According to MACE-MPA-0 (machine-learned potential), ScTaGe$_4$ [F222, No. 22] (remark: without LO-TO splitting) has a maximum zone-center phonon frequency (no LO-TO splitting) of 283 cm^-1.
At the PET-OMat-S (machine-learned potential) level, GaAlPSb [P3m1, No. 156] shows a V/N of 25.5 Å^3/atom.
At the DFT (PBE) level, a neutral Al$_{\mathrm{Ga}}$ center (site 1 of 2) in Ga$_2$Al$_3$As$_5$ [P1, No. 1] (30-site supercell, all Δμ = 0 relative to the elemental phases) (remark: doubtful: it includes the strain energy of another functional's geometry) shows a formation energy of -0.30 eV.
According to r2SCAN meta-GGA, the Co$_4$HfZrSi$_4$(010) surface [C2/m, No. 12] (7.4 Å thick layer) (remark: doubtful: it includes the strain energy of another functional's geometry) has a surface energy of 2.83 J/m².